Computed values

| compound | space group | case | method | remark | result |
|---|---|---|---|---|---|
| wurtzite gallium mononitride | - | substitutional Bi impurity at the Ga site (BiGa), neutral charge state | HSE06 (partly with r2SCAN force constants) + T-matrix | not checked against measurements | f_res,min from the phonon scattering phase shifts, sharp or broad resonance 2.0 THz |
| Sb diffusion along the coincidence interface of Ru(0001) with Ti-terminated TiN(111) | - | coincidence-site match of 16:13 surface cells, θ = 13.9°, TiN strain 0.3%, 0.3% | r2SCAN | this method missed its lab check; an idealized interface | relative stability of substitutional Sb (energy above the lowest-energy Sb state there) 0.00 eV; substitutional antimony–ruthenium vacancy pair energy relative to the most stable antimony state there 1.31 eV |
| OOH on Ru(0001) with 2.9 preadsorbed CH₂CHCH₂ per nm² | - | supercell area of 1.02 nm² | rev-vdW-DF2 | an adsorbed state may be short-lived | d_min(O–Ru), adsorbate O to surface Ru 1.96 Å; intramolecular O–O bond length of the adsorbed species 1.54 Å; r(O–H) within the adsorbate 0.98 Å |
| H-terminated Si(100)-(2×1) (one H per dimer atom) | - | band of the symmetric Si-Cl stretch of Cl bonded to Si (mixed with the Si-Si stretch of Si bonded to three Cl and Si; motion of the slab's own bonds; one mode per cell) at the reacting site after the step Si-H* + SiCl4 → Si-SiCl3* + HCl, 1.2 nm² surface cell | r2SCAN+rVV10 | the product may have lower forms; less sure, as it couples to atoms that were held | band position (harmonic approximation) 393 1/cm; harmonic frequency ω of the deuterated analog (D for H) 393 1/cm |
| hydroxylated rutile SnO₂ (110) surface with terminal and bridging OH densities of 4.7 and 4.7 nm⁻² respectively | - | reaction OH* + phenol → OPh* + H2O (surface group's replacement), 1.29 nm² supercell | HSE06-D3(BJ)//r2SCAN+rVV10 | not checked against measurements; sensitive to the slab's thickness | energy barrier measured from the adsorbed state 1.31 eV; E_TS − E(separated reactants) 0.38 eV; reverse activation barrier measured from the adsorbed final state 1.16 eV; overall activation energy, largest rise from any state to a later one, with desorption included 1.31 eV |
| monoclinic HfO2 | P21/c | Sn on Hf's site next to W on Hf's site, charge -2, spin 1, about C1 symmetry, nucleus: W with 7 O at 1.97 to 2.21 Å, part of the defect and with the most spin | PBEsol on HSE06 geometries | transition-metal guests' couplings missed their lab check; much of the isotropic part may be the PAW potential's error; the PAW potential made test molecules' isotropic parts too large; the orbital term is left out, and may be large; the isotropic part lacks core polarization | ¹⁸³W isotropic hyperfine coupling constant -110 MHz |
| alpha-aluminum(III) oxide | - | substitutional N impurity at the O site next to a substitutional Ca impurity at the Al site (NO–CaAl), charge +1, spin 1/2, about C1 symmetry, nucleus: O with 4 Al at 1.82 to 2.02 Å, 2.71 Å from the atom with the most spin | HSE06 | this charge is never the stable one | principal component of A(¹⁷O) with the smallest absolute value -0.87 MHz; ¹⁷O principal hyperfine coupling constant (middle by magnitude) -1.06 MHz; largest-magnitude principal value of the ¹⁷O hyperfine tensor -12.6 MHz; core contribution to the ¹⁷O Fermi contact term 2.95 MHz |
| wurtzite BeO | P63mc | F on O's site, net spin 1 μB at charge 0 and 0 μB at charge -1 | r2SCAN | one charge is never the lowest (negative U); this method missed its lab check | (0/1-) thermodynamic transition level above the valence band edge 6.70 eV; (0/1-) thermodynamic transition level below the conduction band edge 1.86 eV |
| Pd migration in bulk Ir | - | - | RPBE | the same calculation in r2SCAN missed its lab check | relative stability of substitutional Pd (energy above the lowest-energy Pd state there) 0.00 eV; substitutional palladium–iridium vacancy pair energy relative to the most stable palladium state there 1.47 eV |
| bare tetragonal SrTiO3(001), TiO2-ended | - | ordered monolayer of the thiol C18H38S (R-SH → RS* + H*, R = octadecyl, H* on a surface anion), 3.3 molecules per square nanometre, with 1 in the computational cell | optB88-vdW on rev-vdW-DF2 geometries | this kind of calculation missed its lab check; such changes were mostly too negative | ΔWF upon coating (vacuum-level offset, band bending not included) 0.17 eV |
| zinc blende gallium monoarsenide | F-43m | Ga monovacancy next to a substitutional Te impurity at the As site (VGa–TeAs), M_tot = 2 μ_B at q = 0, M_tot = 1 μ_B at q = -1 | r2SCAN | depends on the cell's size | total mass-weighted distortion ΔQ (0/-1) 2.13 amu^½ Å; maximum ionic displacement between the 0 and -1 charge states 0.09 Å |
| surface reaction BH₃_ads → BH₂_ads + H_ads on Mo(321) with 3.6 × 10¹⁴ cm⁻² of preadsorbed N(CH₃)₂ | - | supercell area of 1.11 nm² | harmonic transition-state theory on optB88-vdW//rev-vdW-DF2 | the same calculation in rev-vdW-DF2 missed its lab check on clean surfaces' barriers; any barrier to entering the layer is left out | log10 of the probability of reaction per impinging gas molecule at 300 °C, provided the layer does not block it 0.0 |
| NH₂/NH-terminated β-Si₃N₄(0001) (6.0 and 6.0 nm⁻², respectively) | - | reaction N-H* + SnCl4 → N-SnCl3* + HCl (first ligand exchange), cell area 1.50 nm² | r2SCAN+rVV10 | not checked against measurements | reactant E_ad (negative for exothermic adsorption) -1.19 eV; reaction energy from separated reactants to separated products 0.17 eV; relative energy of the adsorbed product state before desorption (separated reactants = 0) 0.07 eV; desorption energy of the gas-phase product 0.10 eV |
| amorphous indium zinc oxide with an atomic In:Zn ratio of 1:1 | - | O atom (bonded to 1 In and 3 Zn; 3.26 Å from the defect) at an O vacancy (charge +2; the missing O was bonded to 4 In; nearest metals In at 2.2 Å, In at 2.3 Å, In at 2.4 Å, In at 2.8 Å and Zn at 3.2 Å) | HSE06 on r2SCAN geometries | such values missed their lab check; a learned potential made the glass; the sign means little, as η is near 1 | ¹⁷O quadrupole coupling C_Q (eQV_zz/h) -2.20 MHz |
| diamond (carbon) | - | substitutional N impurity next to a substitutional Be impurity (NC–BeC), charge -1, atom: Be with 3 C at 1.64 Å and 1 N at 1.65 Å, part of the defect | HSE06 ΔSCF on r2SCAN geometries | such values missed their lab check, which had only other elements; one k-point can split like atoms by about 0.3 eV | Be 1s core-level binding energy shift relative to substitutional Be on the C site in charge state -2 2.02 eV |
| clean β-Ga₂O₃(010) slab | - | C atom (in C2H6N; bonded to 3 H and N; C-N 1.40 Å) of reacted SiH(NMe2)3 (split into C4H12N2Si (on Ga and O), H (on Ga) and C2H6N (on Ga)), θ = 0.73 nm⁻² | HSE06 ΔSCF on r2SCAN+rVV10 geometries | not checked against measurements; the surface is metastable, as it has a lower form; other products may be lower | C 1s BE shift relative to C coordinated to 3 H and one N in tris(dimethylamino)silane (TDMAS) vapor 0.25 eV |
| low-cristobalite SiO₂(101) (single-silanol coverage: 4.9 nm⁻²) | - | band of the rock of CH2 bonded to two C (the 4th highest in wavenumber of 5 such; one mode per cell) at the reacting site after the step O-H* + Ir(EtCp)(cod) → O-Ir(cod)* + EtCpH (cod = 1,5-cyclooctadiene), 1.6 nm² surface cell | r2SCAN+rVV10 | not checked against measurements; the product may have lower forms | surface-normal component of the infrared intensity per cell 0.1 km/mol |
| gaseous IrOI | - | name: iodooxoiridium | G0W0@ωB97X-D3(BJ)//ωB97X-D3(BJ) | not checked against measurements; a ground state's spin is unsure; spin-contaminated | binding energy of occupied level 7 counted down from the HOMO, degenerate levels counted once 14.8 eV; binding energy of occupied level 8 counted down from the HOMO, degenerate levels counted once 15.6 eV; binding energy of occupied level 9 counted down from the HOMO, degenerate levels counted once 21.8 eV; binding energy of occupied level 10 counted down from the HOMO, degenerate levels counted once 29.8 eV |
| the reaction CoCl2* + SiI3* → CoCl* + SiClI3* on Co/Si-terminated CoSi2(110) | - | - | optB88-vdW//rev-vdW-DF2 | this method puts whole depositions too far uphill | energy change of the surface reaction, each species adsorbed on its own 0.36 eV |
| ordered Hf₀.₅Zr₀.₅O₂ | P-1 | substitutional Re impurity at the Hf site (ReHf), atomically ordered alloy, growth limit most favourable to defect formation, rhenium and hafnium chemical potentials of 0 and -6.48 eV, respectively, measured from the elements | r2SCAN with HSE06 band edges | not checked against measurements | E_form at the VBM (q = +3) -4.94 eV; E_form at the VBM (q = +2) -3.54 eV; E_form at the VBM (q = +1) -1.62 eV; E_form at the VBM (q = 0) 1.35 eV; E_form at the VBM (q = -1) 5.81 eV; E_form at the VBM (q = -2) 10.69 eV |
| hexagonal lanthanum sesquioxide | P-3m1 | substitutional C impurity at the La site (CLa), spin-polarized, total moment 0 μB at charge state -1 and 1 μB at charge state -2, not the lowest-energy structure but a metastable one at charge state -1 | HSE06 | it has rearranged away from the named sites; one charge is never the lowest (negative U); the same atoms are lower as another defect | (1-/2-) thermodynamic transition level above the valence band edge 4.40 eV; (1-/2-) thermodynamic transition level below the conduction band edge 0.84 eV |
| rhombohedral lanthanum aluminium oxide | - | substitutional N impurity at the O site next to a substitutional N impurity at the O site (NO–NO), charge state 0, C1 symmetry | RPBE at r2SCAN's lattice | - | bond length r(N–N) in the defect center 1.659 Å |
| single Co adatom on Al(111) with Ag in a quarter of its top layer | - | - | transition-state theory on RPBE with r2SCAN+rVV10's prefactor | not checked against measurements; the adatom is metastable, as it's lower once it enters or rearranges the surface; functionals disagree on its spin; the added element's arrangement is assumed | surface-diffusion hop rate per path, lowest-barrier direction, 25 °C 11 s⁻¹; surface-diffusion hop rate per path, lowest-barrier direction, 100 °C 2300 s⁻¹; surface-diffusion hop rate per path, lowest-barrier direction, 250 °C 970000 s⁻¹; surface-diffusion hop rate per path, lowest-barrier direction, 400 °C 2.8e+07 s⁻¹ |
| IrF₆(ad) → IrF₅(ad) + F(ad) on Al/Ir-terminated IrAl(110) precovered with CH₃ at 6.8 × 10¹⁴ cm⁻² | - | supercell area of 1.02 nm² | RPBE//rev-vdW-DF2 | the saddle has no imaginary mode on a rigid slab; it binds differently on the clean surface | change in transition-state energy from the clean surface, with both energies relative to the gas 1.08 eV |